orthorhombic BaFe4InO7 [Imm2, No. 44] was studied in r2SCAN+U, where its enthalpy of formation equals -1.81 eV atom⁻¹.
Within r²SCAN, cubic Cs2WSe4 [Fd-3m, No. 227] is found to have an enthalpy of formation of -0.92 eV atom⁻¹.